compound; system; method; remark; result
gaseous SnO(OH)2; name: dihydroxooxotin; r²SCAN-D4//ωB97X-D3(BJ); not checked against measurements; "vertical ionisation energy (VIE) 9.96 eV; adiabatic ionization energy (AIE) 9.59 eV; vertical EA 1.00 eV; adiabatic electron affinity 2.26 eV; vertical electron detachment energy of the anion 3.16 eV"
gaseous SbHF; name: fluorohydridoantimony; PBE0-D3(BJ)//ωB97X-D3(BJ); not checked against measurements; "vertical ionisation energy (VIE) 8.78 eV; adiabatic ionization energy (AIE) 8.73 eV; vertical EA 1.26 eV; adiabatic electron affinity 1.34 eV; vertical electron detachment energy of the anion 1.40 eV"
gaseous PH(NH2); name: amidohydridophosphorus; PBE0-D3(BJ)//ωB97X-D3(BJ); "not checked against measurements; a structure keeps a stray imaginary mode"; "vertical ionisation energy (VIE) 7.60 eV; adiabatic ionization energy (AIE) 7.52 eV; adiabatic electron affinity 0.44 eV"
gaseous TiCp(OH)3; name: (cyclopentadienyl)trihydroxotitanium; r²SCAN-D4//ωB97X-D3(BJ); not checked against measurements; "vertical ionisation energy (VIE) 8.83 eV; adiabatic ionization energy (AIE) 8.12 eV; adiabatic electron affinity 0.29 eV; vertical electron detachment energy of the anion 0.80 eV"
gaseous InMe; name: methylindium; CCSD(T)//ωB97X-D3(BJ); not checked against measurements; "vertical ionisation energy (VIE) 7.60 eV; adiabatic ionization energy (AIE) 7.42 eV"
gaseous ReO2Cl; name: chlorodioxorhenium; CCSD(T)//ωB97X-D3(BJ); not checked against measurements; "vertical ionisation energy (VIE) 9.91 eV; adiabatic ionization energy (AIE) 9.80 eV; vertical EA 2.08 eV; adiabatic electron affinity 2.39 eV; vertical electron detachment energy of the anion 2.61 eV"
gaseous Zn(SiMe3)2; name: bis(trimethylsilyl)zinc; r²SCAN-D4//ωB97X-D3(BJ); not checked against measurements; "vertical ionisation energy (VIE) 7.15 eV; adiabatic ionization energy (AIE) 6.64 eV; adiabatic electron affinity 0.22 eV; vertical electron detachment energy of the anion 0.80 eV"
gaseous GaMe3(NH3); name: amminetrimethylgallium; PBE0-D3(BJ)//ωB97X-D3(BJ); not checked against measurements; "vertical ionisation energy (VIE) 8.58 eV; adiabatic ionization energy (AIE) 7.67 eV"
gaseous MoO2(OMe); name: methoxodioxomolybdenum; PBE0-D3(BJ)//ωB97X-D3(BJ); not checked against measurements; "vertical ionisation energy (VIE) 8.95 eV; adiabatic ionization energy (AIE) 8.60 eV; vertical EA 1.47 eV; adiabatic electron affinity 1.68 eV; vertical electron detachment energy of the anion 1.80 eV"
gaseous MoF3; name: molybdenum trifluoride; r²SCAN-D4//ωB97X-D3(BJ); not checked against measurements; "vertical ionisation energy (VIE) 9.66 eV; adiabatic ionization energy (AIE) 9.31 eV; vertical EA 0.91 eV"
gaseous TaH2Cl2; name: dichlorodihydridotantalum; PBE0-D3(BJ)//ωB97X-D3(BJ); not checked against measurements; "vertical ionisation energy (VIE) 7.96 eV; adiabatic ionization energy (AIE) 7.70 eV; vertical EA 1.13 eV; adiabatic electron affinity 1.39 eV; vertical electron detachment energy of the anion 1.82 eV"
gaseous Sb(vinyl)Cl2; name: dichloro(vinyl)antimony; ωB97M-V//ωB97X-D3(BJ); not checked against measurements; "vertical ionisation energy (VIE) 9.73 eV; adiabatic ionization energy (AIE) 9.28 eV; vertical EA 0.15 eV; adiabatic electron affinity 1.75 eV; vertical electron detachment energy of the anion 3.34 eV"
gaseous InMe(NiPr2); name: (diisopropylamido)(methyl)indium; ωB97M-V//ωB97X-D3(BJ); not checked against measurements; "vertical ionisation energy (VIE) 6.78 eV; adiabatic ionization energy (AIE) 5.52 eV; vertical EA 0.99 eV; adiabatic electron affinity 1.59 eV; vertical electron detachment energy of the anion 1.86 eV"
gaseous Ru(C4H6)(CO); name: (butadiene)(carbonyl)ruthenium; ωB97M-V//ωB97X-D3(BJ); not checked against measurements; "vertical ionisation energy (VIE) 7.58 eV; adiabatic ionization energy (AIE) 6.91 eV; vertical EA 0.51 eV; adiabatic electron affinity 0.84 eV; vertical electron detachment energy of the anion 1.09 eV"
gaseous WClBr4; name: tetrabromochlorotungsten; ωB97M-V//ωB97X-D3(BJ); "not checked against measurements; far from the other functionals"; "vertical ionisation energy (VIE) 8.74 eV; adiabatic ionization energy (AIE) 8.58 eV; adiabatic electron affinity 3.71 eV; vertical electron detachment energy of the anion 3.84 eV"
gaseous LaCl; name: lanthanum monochloride; r²SCAN-D4//ωB97X-D3(BJ); "a ground state's spin is unsure; not a one-electron transition, so may not be a spectrum's first strong band"; vertical ionisation energy (VIE) 5.74 eV
gaseous B2Cl4; name: diboron tetrachloride; PBE0-D3(BJ)//ωB97X-D3(BJ); -; "vertical ionisation energy (VIE) 10.39 eV; adiabatic ionization energy (AIE) 9.72 eV"
gaseous SbEt3; name: triethylantimony; B2GP-PLYP-D3(BJ)//ωB97X-D3(BJ); not checked against measurements; "vertical ionisation energy (VIE) 7.98 eV; adiabatic ionization energy (AIE) 7.51 eV"
gaseous MoH2Cl3; name: trichlorodihydridomolybdenum; CCSD(T)//ωB97X-D3(BJ); not checked against measurements; "vertical ionisation energy (VIE) 8.93 eV; adiabatic IE with rearrangement upon ionization 8.47 eV; vertical EA 1.95 eV; adiabatic electron affinity 2.65 eV; vertical electron detachment energy of the anion 3.31 eV"
gaseous YMe2; name: dimethylyttrium; ωB97M-V//ωB97X-D3(BJ); not checked against measurements; "vertical ionisation energy (VIE) 5.75 eV; adiabatic ionization energy (AIE) 5.68 eV; vertical EA 0.84 eV; adiabatic electron affinity 0.90 eV; vertical electron detachment energy of the anion 0.89 eV"
gaseous Ge(allyl)Me3; name: (allyl)trimethylgermane; PBE0-D3(BJ)//ωB97X-D3(BJ); not checked against measurements; "vertical ionisation energy (VIE) 8.54 eV; adiabatic ionization energy (AIE) 7.80 eV"
gaseous CaMe2; name: dimethylcalcium; ωB97M-V//ωB97X-D3(BJ); not checked against measurements; "vertical ionisation energy (VIE) 7.53 eV; adiabatic ionization energy (AIE) 7.10 eV; vertical EA 0.37 eV; adiabatic electron affinity 0.51 eV; vertical electron detachment energy of the anion 0.57 eV"
gaseous CHCl3; name: trichloromethane; CCSD(T)//ωB97X-D3(BJ); -; "vertical ionisation energy (VIE) 11.50 eV; adiabatic ionization energy (AIE) 11.18 eV"
gaseous Sn(OH); name: hydroxotin; B2GP-PLYP-D3(BJ)//ωB97X-D3(BJ); not checked against measurements; "vertical ionisation energy (VIE) 6.83 eV; adiabatic ionization energy (AIE) 6.66 eV; vertical EA 0.69 eV; adiabatic electron affinity 0.79 eV; vertical electron detachment energy of the anion 0.85 eV"
gaseous CHBr3; name: tribromomethane; B2GP-PLYP-D3(BJ)//ωB97X-D3(BJ); -; vertical ionisation energy (VIE) 10.21 eV
gaseous SiClI2; name: chlorodiiodosilyl radical; B2GP-PLYP-D3(BJ)//ωB97X-D3(BJ); not checked against measurements; "vertical ionisation energy (VIE) 8.23 eV; vertical EA 2.14 eV; adiabatic electron affinity 3.08 eV; vertical electron detachment energy of the anion 3.61 eV"
gaseous Rh(Me-amd)(cod); name: (1,5-cyclooctadiene)(N,N'-dimethylacetamidinato)rhodium; PBE0-D3(BJ)//ωB97X-D3(BJ); not checked against measurements; "vertical ionisation energy (VIE) 6.69 eV; adiabatic ionization energy (AIE) 6.32 eV"
gaseous SiF2(NH2); name: amidodifluorosilicon; ωB97M-V//ωB97X-D3(BJ); not checked against measurements; "vertical ionisation energy (VIE) 8.79 eV; adiabatic ionization energy (AIE) 7.43 eV; vertical EA 1.00 eV; adiabatic electron affinity 1.82 eV; vertical electron detachment energy of the anion 2.61 eV"
gaseous c-C4H8; name: cyclobutane; PBE0-D3(BJ)//ωB97X-D3(BJ); -; "vertical ionisation energy (VIE) 10.74 eV; adiabatic ionization energy (AIE) 9.48 eV"
gaseous SbCl2(NMe2); name: dichloro(dimethylamido)antimony; B2GP-PLYP-D3(BJ)//ωB97X-D3(BJ); not checked against measurements; "vertical ionisation energy (VIE) 8.82 eV; adiabatic ionization energy (AIE) 8.13 eV; adiabatic electron affinity 1.42 eV; vertical electron detachment energy of the anion 2.86 eV"
gaseous Si(OH)(OtBu)2; name: bis(tert-butoxo)(hydroxo)silicon; PBE0-D3(BJ)//ωB97X-D3(BJ); not checked against measurements; "vertical ionisation energy (VIE) 7.26 eV; adiabatic ionization energy (AIE) 5.79 eV; vertical EA 0.27 eV; adiabatic electron affinity 1.18 eV; vertical electron detachment energy of the anion 2.04 eV"
gaseous Hf(OH)4; name: tetrahydroxohafnium; CCSD(T)//ωB97X-D3(BJ); not checked against measurements; "vertical ionisation energy (VIE) 11.25 eV; adiabatic ionization energy (AIE) 10.63 eV"